Within r2SCAN, an O atom (bonded to 3 In and 1 Ga; 2.95 Å from the defect) at an O vacancy (charge 0; the missing O was bonded to 2 In and 1 Zn; nearest metals Zn at 1.6 Å, In at 1.9 Å, In at 1.9 Å, Ga at 3.3 Å and Zn at 3.6 Å) in a-InGaZnO$_4$ (cooling rate 3 K/ps) (remark: not checked against measurements; a learned potential made the glass; with the core hole its sign may differ) is found to have an O 1s BE shift (initial state only) vs. mean O BE of the defect-free film of 0.34 eV and an O 1s binding energy shift without final-state effects, relative to the same atom in the absence of the defect of 0.04 eV.